When Cu₂Sb₂O₂SSe [P4mm] is calculated with HSE06+D3(BJ) (remark: doubtful: it includes the strain energy of another functional's geometry), the energy of formation is -0.70 eV/atom.
We ran MACE-MPA-0 (machine-learned potential) on SrCu₂SiTe₄ [I222] and found that its volume is 29.4 Å³/atom.
We ran DFT (PBEsol) on ScPt₅As [P4/mmm] and found that its lowest optical phonon at the zone centre (negative if imaginary) is 83.99 cm⁻¹.
When 8H-SiC [P63mc] (+5.4% shear strain between [11-20] and [1-100]) is calculated with PET-OMAD-S+D3(BJ) (machine-learned potential), the energy relative to the unstrained cell is 16.41 meV/atom and the shear stress is 9.627 GPa.
We ran PET-OMAD-S (machine-learned potential) on MgCo₂BiO₆ [R3] (under biaxial strain of -1% in the (0001) plane) and found that its volume is 9.9 Å³/atom.
When Nb₂W₂S₇Se [P3m1] is calculated with rVV10 (remark: doubtful: it includes the strain energy of another functional's geometry), the energy of formation is -0.95 eV/atom.
When VNi [P4/nmm] is calculated with r2SCAN-L, the energy of formation is -0.17 eV/atom.
When C6H6In2F2O4 [P-1] (at 0.5 GPa) is calculated with r2SCAN+D3(BJ)-ATM, the volume is 10.5 Å³/atom.
We ran r2SCAN+D3(BJ)-ATM on orthorhombic SrSnO3 [Pnma] and found that its mean electron mass is 0.36 m_e.
When InGaAl₄As₄P₂ [Cm] (with the lattice vectors of InGaAl₄Sb₄P₂) is calculated with B3PW91, the onset of strong absorption (10 per μm) is 2.666 eV, the reflectance at 589 nm is 30.27 %, the refractive index at 589 nm is 3.425, the extinction coefficient at 589 nm is 0.259, the refractive index at 193 nm is 1.615 and the extinction coefficient at 193 nm is 2.646.
When Ti₃Cr₂C₂N₃ [I4mm] (with the lattice vectors of Zr₃Cr₂C₂N₃) is calculated with HSE06 hybrid DFT, the largest spin moment on one atom is 3.011 μB.
When CoPd₅ [Cmmm] (parallel spin alignment) is calculated with DFT (PBEsol), the volume is 14.0 Å³/atom.